Computed values

gas-phase dissociative ionization e⁻ + LaCl2(SMe) → LaCl2⁺ + SMe + 2 e⁻ by ωB97M-V//ωB97X-D3(BJ) (remark: not checked against measurements) -> thermochemical threshold Eth(0 K) 9.65 eV
HfZrO₄ [No. 7], complex of a C-for-O substitution and a Si-for-Hf substitution, polar orthorhombic phase, Hf and Zr in alternate (001) planes, charge -2, on the O site with 2 Hf at 2.13 to 2.25 Å and 2 Zr at 2.13 to 2.26 Å, atom: Si with 3 O at 1.68 to 1.71 Å and 1 C at 1.82 Å, part of the defect by PBEsol ΔSCF on r2SCAN geometries (remark: such values missed their lab check; the frozen core may make Si's shifts 10 to 20% too large) -> ΔEB(Si 2p) relative to Si_Hf (q = 0) -1.57 eV
amorphous HfO₂ with 6.7×10¹⁴ OH/cm², reaction C3H9Si* + H2 → C3H10Si + H* at a full inhibitor layer of (dimethylamino)trimethylsilane (bound by SiMe3(NMe2) + H* → SiC3H9* + C2H7N; 2.5 per nm²), surface cell area 1.19 nm² by r2SCAN+rVV10 (remark: one patch of a glass that a learned potential made) -> H–O bond length of the newly formed bond in the product 0.96 Å
surface reaction CH₃C(C)CH₂(ads) + O(ads) → CH₃C(C)CH(ads) + OH(ads) on W(110) by RPBE//rev-vdW-DF2 -> activation barrier with respect to the separately adsorbed reactants 1.29 eV
reaction Ta((CH3)3CN)(N(CH3)2)3* → Ta((CH3)3CN)(N(CH3)2)2* + N(CH3)2* on Al-terminated Al3Ta(110) by harmonic transition-state theory on RPBE//rev-vdW-DF2 -> log₁₀(k_−1/s⁻¹), reverse step, per site with θ = 1 for each reacting adsorbate, T = 300 °C -1.4, log10 of the reactive sticking coefficient at 300 °C -16.7
reaction Cu(P(CH3)3)(Cp)* + H* → Cu(P(CH3)3)* + CpH* on Al-terminated θ-CuAl2(001) by harmonic transition-state theory on optB88-vdW//rev-vdW-DF2 (remark: the same calculation in rev-vdW-DF2 missed its lab check on barriers; only an estimate, as no saddle converged) -> log10 of the forward rate constant in s⁻¹ at 200 °C, per site at unit coverages 8.7, log10 of the forward rate constant in s⁻¹ at 300 °C, per site at unit coverages 9.2, log10 of the forward rate constant in s⁻¹ at 400 °C, per site at unit coverages 9.5, log₁₀(k_−1/s⁻¹), reverse step, per site with θ = 1 for each reacting adsorbate, T = 300 °C 1.3
NiSi [No. 62], freestanding [010]-oriented nanowire, 0.8 nm in diameter,, 14 atoms/cell, cell formula Ni₇Si₇, 300 K, I ∥ wire axis by PBEsol on rescaled r2SCAN geometries (remark: not checked against measurements; partly reconstructed from the ideal cut; functionals differ widely on its moments; its moments gain little, and may vanish with more k-points) -> ballistic Landauer conductance 4.29 G₀, ballistic conductance per unit cross-sectional area 0.670 ×10¹⁵ S/m², Sharvin conductance per unit area relative to the bulk value 1.16, σ/σ_bulk (same constant τ) 0.730
gas-phase dissociative electron attachment e⁻ + GeH(NMe2)2 → Ge(NMe2)2⁻ + H by ωB97M-V//ωB97X-D3(BJ) (remark: not checked against measurements) -> thermochemical threshold Eth(0 K) 1.24 eV
a free-standing (0001) film of 4 cation layers cut from wurtzite (P63mc) GaN, 2×2 cell, with 1 × (N³⁻ added on the positive face and N³⁻ taken off on the negative face) per 35 Å² cell by r2SCAN on r2SCAN+rVV10 geometries (remark: not checked against measurements; unsure, as the film's gap is nearly or fully closed in r2SCAN+rVV10; rough, as the bare film leaves this phase) -> energy of the modified slab minus that of the bare slab, per pair of charges added to the faces 1.395 eV
Si(100)-(2×1), with one H on each dimer atom, tricarbonyl(trimethylenemethane)ruthenium adsorbed on a full inhibitor layer of butylphosphonic acid (bound by BuPO3H2 + H* → PC4H10O3* + H2; 5.1 per nm²), less one molecule per cell,, 1.18 nm² cell, gas at 10 Pa by transition-state theory on r2SCAN+rVV10 (remark: not checked against measurements; with estimated vibrations) -> log10 θeq of the intact molecule at 250 °C, neglecting reactions -8.5
dissociation step *Si(CH₃)(OH) → *CH₃ + *SiOH on the (0001) facet of Ru by r2SCAN+rVV10//rev-vdW-DF2 (remark: the same calculation in rev-vdW-DF2 missed its lab check) -> activation barrier relative to the adsorbed reactant 0.37 eV
Ir [No. 225], Ti-O complex (substitutional Ti and off-center substitutional O on two Ir sites), 108-site supercell, pair separation 1.87 Å, lattice-site separation 2.72 Å, 2 common host neighbors, O coordinated by 2 Ir by r²SCAN -> V_rel(pair) − ΣV_rel(isolated defects) -0.1 Å3, largest displacement among the host lattice atoms 0.12 Å, QTAIM atomic charge q(Ti) 1.68 e, minimum Ti-Ir distance 2.68 Å, displacement of Ti from the ideal lattice site 0.04 Å, QTAIM atomic charge q(O) -0.90 e
polar orthorhombic (Pca21) ZrO2 with Y on 6.25% of the cation sites and Ta on 6.25% of the cation sites, stress-free, one quasi-random Zr28Y2Ta2O64 cell by HSE (remark: not checked against measurements) -> average high-frequency dielectric constant ε∞ 4.67
gas-phase dissociative electron attachment e⁻ + RhMeF2 → RhF2⁻ + CH3 by B2GP-PLYP-D3(BJ)//ωB97X-D3(BJ) (remark: not checked against measurements) -> thermochemical threshold Eth(0 K) -0.84 eV
BSG (Si₃₀B₈O₇₂, B:Si = 4:15), reaction B-O + NH3 → B-NH2 + H-O of one molecule with one B-O bond, for cleavage of an individual 1.36 Å B–O bond chosen for a low-lying transition state, target B bearing 3 O, departing O shared by 1 B and 1 Si, bridging angle 141° by PBE0-D3(BJ) on r2SCAN+rVV10 geometries (remark: the glass is a bond-switching model) -> calculated supercell bandgap at the Γ point prior to insertion of the molecule 8.24 eV, calculated zone-center band gap of the supercell with the intact molecule next to the reaction site 7.73 eV, calculated supercell bandgap at the Γ point in the transition state 7.33 eV, calculated Eg(Γ) of the product cell 7.43 eV
gaseous Fe(dmamp)2, dmamp: 1-dimethylamino-2-methyl-2-propoxo by PBE0-D3(BJ) (remark: a ground state's spin is unsure) -> distance from the central Fe to the ligand O atom 1.871 Å, distance from the central Fe to the ligand N atom 2.221 Å, IAO atomic charge at the Fe center 1.24 e, q_Bader(Fe), central atom 1.32 e
gaseous Ge(Me-amd)2, Me-amd: N,N'-dimethylacetamidinato by ωB97M-V//PBE0-D3(BJ) -> multiplicity (2S + 1) of the ground state 1
the gas-phase dissociative electron attachment e⁻ + TiHF3 → TiHF2⁻ + F by ωB97M-V//ωB97X-D3(BJ) (remark: not checked against measurements) -> thermochemical threshold Eth(0 K) 4.68 eV
tetragonal GeO₂, oxygen divacancy, charge +2, atom: Ge with 4 O at 1.86 to 1.90 Å, 1.9 Å from the defect by PBEsol ΔSCF on r2SCAN geometries (remark: such values missed their lab check) -> Ge 2p binding energy shift with respect to the pristine bulk 0.41 eV
B33 TiNi [Cmcm], r2SCAN structure, axes a < c < b by r2SCAN + Boltzmann transport with a constant relaxation time (remark: this method missed its lab check on Hall coefficients for a constant mean free path) -> low-field ordinary Hall constant at 295 K for a field applied along the a direction (positive if hole-like) -7.11 ×10⁻¹⁰ m³/C, ordinary Hall coefficient R0 at 295 K in a weak field parallel to b (negative for electron-like carriers) 2.04 ×10⁻¹⁰ m³/C, low-field ordinary Hall coefficient RH at 295 K for B ∥ c -4.40 ×10⁻¹⁰ m³/C, directional mean of the ordinary Hall coefficient for ωcτ ≪ 1 at 295 K (RH < 0 for electrons) -3.15 ×10⁻¹⁰ m³/C
V_O + 2H near the interface of a-Al₂O₃ on bixbyite In₂O₃(001), depth in a-Al₂O₃ = 1.2 Å, relative to interface 1 by HISS (remark: one site in one model; shallow levels aren't counted; the passivant doesn't stay bonded at the defect; includes a wider rearrangement of the stack; its depth differs with its charge) -> thermodynamically stable charge state q at EF = Ev of bixbyite In₂O₃ 4 e, stable charge state with the Fermi level at the conduction band minimum of bixbyite In₂O₃ 2 e
O vacancy with added S near the amorphous Al₂O₃/amorphous In₃GaZn₂O₈ interface, depth in a-Al₂O₃ = 0.4 Å, relative to interface 1 by HSE (remark: one site in one model; not checked against measurements) -> S binding energy at fixed charge state q = +1 (free-atom reference, positive = bound) 3.72 eV, S binding energy at fixed charge state q = 0 (free-atom reference, positive = bound) 5.21 eV
interstitial F in amorphous InGaZnO4 (cooled at 270 K/ps), at a site where it rests at charge -1 as a fluoride ion, with F bonded to Ga at 2.05 Å, Ga at 2.07 Å, Zn at 2.12 Å, Fermi level at the conduction band minimum, against ½F2 by HISS (remark: a learned potential made the glass; not checked against measurements; one site in one model; includes a lasting rearrangement of the glass) -> defect formation energy E^f[X^q] for q = -1 -3.87 eV
isolated slab of 6 cation layers cleaved from bulk brookite TiO₂ parallel to (100), top and bottom surfaces each with 3 H₂O added per 28 Å², Miller indices of the 9.2 × 5.4 × 5.1 Å cell by one-shot HSE06 on r2SCAN+rVV10 orbitals and geometries (remark: this method missed its lab check; some molecules are loosely bound and turn easily; sensitive to the arrangement of H; the k-mesh can miss a band edge) -> mean bulk-based ionization potential (IP) of the top and bottom surfaces 7.55 eV
gaseous SiMe(CF3), name: methyl(trifluoromethyl)silicon by r2SCAN-D4//ωB97X-D3(BJ) (remark: this method's mean absolute error is over its lab check's limit) -> adiabatic electron affinity (EA_a) 1.58 eV
wurtzite BeO, P-for-Be substitution, charge state +3, free-carrier scattering neglected, defect concentration 1 × 10²⁰ cm⁻³ by PBEsol (partly with r2SCAN force constants) + T-matrix and Boltzmann transport (remark: the same calculation in r2SCAN missed its lab check on dopants that give free carriers; the defect's scattering is probably a little low; from a small supercell, whose images affect the defect strongly; the force constants are rough) -> phonon thermal conductivity normal to the c-axis at 300 K 151 W/m-K, κph(300 K) along c 151 W/m-K
short-circuited TiN(111)/wz-Al₀.₆₇Sc₀.₃₃N(0001)/TiN(111) heterostructure with each electrode terminated by its N plane, film thickness 8 cation planes, less abundant cation ordered in zigzag chains, rock-salt-structured TiN strained in-plane to match the film, atomically sharp interfaces, single-domain state by LDA on r2SCAN+rVV10 geometries (remark: the same calculation in r2SCAN+rVV10 missed its lab check; the electrode is strained by up to 5.6%; includes any change in the interface's bonding) -> electron barrier with polarization pointing away from the electrode minus that with it pointing toward the electrode -0.01 eV
gas-phase dissociative ionization e⁻ + Ir(NMe2)3 → Ir(NMe2)2⁺ + NMe2 + 2 e⁻ by ωB97M-V//ωB97X-D3(BJ) (remark: not checked against measurements; a ground state's spin is unsure) -> thermochemical threshold Eth(0 K) 10.02 eV
Si₃N₄ (amorphous, 4.3 NH₂ + 4.3 NH per nm²), F atom (bonded to Si of the surface; F-surface Si 1.61 Å) of reacted XeF2 (split into Xe (with no bond to the surface) and 2 × F (on Si)), coverage = 0.86/nm2 by PBEsol ΔSCF on r2SCAN+rVV10 geometries (remark: its lab check passed, but had no case like this; one small patch, and a learned potential made the glass; the surface is metastable, as it has a lower form; other products may be lower) -> F 1s XPS peak position on a binding-energy scale zeroed at the adsorbate-free surface's vacuum level and calibrated with one measured line 690.30 eV
wurtzite AlN containing 4.17 at.% chromium relative to total cations, relaxed lattice parameters and positions (zero stress), one Al₄₆Cr₂N₄₈ SQS, no configurational averaging by r2SCAN+rVV10 -> cell volume per cation 20.85 Å3, c/a 1.594, average internal cell parameter u, in units of c 0.3830, total magnetic moment of the cell (spin only, ferromagnetic initialization) 6 μB
non-crystalline In-Ga oxide of metal composition In:Ga = 1:2, random atom, undefected by HSE06 ΔSCF on r2SCAN geometries (remark: not checked against measurements; a learned potential made the glass) -> Ga 2p BE shift vs. the defect-free film's Ga mean (average of 4 sites) 0.04 eV, ΔBE(Ga 2p) relative to the Ga mean in the defect-free film (min of 4 sites) -0.13 eV, Ga 2p binding energy minus its mean over Ga atoms in the defect-free film, highest of 4 sites 0.15 eV, intersite spread in the chemical shift of the Ga 2p photoelectron binding energy (1σ, 4 sites) 0.12 eV, In 3d BE shift vs. the defect-free film's In mean (average of 4 sites) 0.18 eV, ΔBE(In 3d) relative to the In mean in the defect-free film (min of 4 sites) -0.13 eV
dissociative ionization of gaseous CF₃Br into CF₃ + Br⁺ + 2 e⁻ by electron impact by PBE0-D3(BJ)//ωB97X-D3(BJ) -> thermochemical threshold Eth(0 K) 14.66 eV